According to WC, BaAlGe (P-6m2) has a volume of 27.7 Å³ per atom.

At the r2SCAN level, CrSi2 (Fddd) shows a median energy of the optical transitions of 2.634 eV.

According to r2SCAN, LaPtGa2 (Cmmm) (-1.5% biaxial strain in the (010) plane) has a longest distance from Pt to its first shell of neighbours of 2.934 Å and a strain normal to the (010) plane of 0.856 %.

According to WC, BeMnS2 (I-42d) (at 4.5 GPa) has a hole mass (harmonic mean over directions) of 1.207 m_e and a largest spin moment on one atom of 3.707 μB.

According to SevenNet-l3i5 (machine-learned potential), cubic Ag4SnBi (F-43m) (remark: without LO-TO splitting) has a top optical phonon of 197 cm⁻¹.

At the PBEsol+D3(BJ) level, tetragonal BeHgPbSe4 (I-4) shows a volume of 24.9 Å³ per atom.

At the HSE06 level, hexagonal Hf3Zr3PdSb2 (P-62m) (remark: doubtful: it includes the strain energy of another functional's geometry) shows an energy of formation of -0.72 eV per atom.

According to PBEsol+DMFT, LaLuCu2O5 (Cm) (+2.4% uniaxial strain along [010]) has a largest lasting moment of a d shell in the paramagnet of 0.382 μB, a largest instantaneous moment of a d shell of 0.910 μB and a mass enhancement of the quasiparticles of 1.833.

According to mTASK, monoclinic Sr2CrNbO6 (C2/m) (moments aligned ferromagnetically) has a largest spin moment on one atom of 2.978 μB.

At the SevenNet-l3i5+D3(BJ) (machine-learned potential) level, rhombohedral ZnIn2GeO6 (R3) shows an energy of formation of -1.62 eV per atom.

At the HSE06+D3(BJ) level, monoclinic C6F4BrNO (P21) shows a calculated band gap of 2.53 eV.

At the PBEsol level, orthorhombic Cs2FeSe2 (Ibam) shows a bulk modulus of 19 GPa.